First-principles data

hollandite-type manganese dioxide(110), film 6.9 angstroms in thickness by PBEsol+DMFT (remark: not the ground state) → largest lasting moment of a d shell in the paramagnet 2.909 μB, largest instantaneous moment of a d shell 3.111 μB
CuCoCr4S8 (space group F-43m), neutral Cr vacancy, 28-atom cell by PBEsol+DMFT → largest lasting moment of a d shell in the paramagnet 3.034 μB, largest instantaneous moment of a d shell 3.283 μB
cubic Ga6CrLa2 (space group Fm-3m), neutral gallium-on-chromium antisite, 36-atom supercell by PBEsol+DMFT (remark: not the ground state) → largest lasting moment of a d shell in the paramagnet 2.311 μB, largest instantaneous moment of a d shell 2.890 μB
MnAgIn2Se3S (space group Cm) by PBEsol+DMFT → largest lasting moment of a d shell in the paramagnet 4.160 μB, largest instantaneous moment of a d shell 4.225 μB